Calculations on LiY2RuO6 (space group C2/m) with HSE06 yield a min. O–1NN distance of 1.932 Å and a distance from O to its farthest first-shell neighbor of 2.251 Å.

With AM05, we obtain for Cd<sub>5</sub>Cu (space group P4/mmm) a lowest optical-branch frequency at the BZ center (negative for an imaginary mode) of 21.27 cm^-1.